We ran r²SCAN+rVV10 on the reaction Ga(C2H5)3(g) → Ga(C2H5)2* + C2H5* (dissociative adsorption; Ga(C2H5)2 goes to the P atom and C2H5 to the Ga atom) at the two atoms of one dimer (bare Ga and bare P) on mixed-dimer (2×4) reconstruction of clean GaP(001) (2.36 nm² cell) and found that its Ga-P distance at the transition state (a bond that the reaction forms) is 2.45 Å, its C-Ga distance at the transition state (a bond that the reaction forms) is 2.30 Å, its Ga-C distance at the transition state (a bond that the reaction breaks) is 2.25 Å and its lower bound on the transition state's imaginary frequency is 515 cm-1.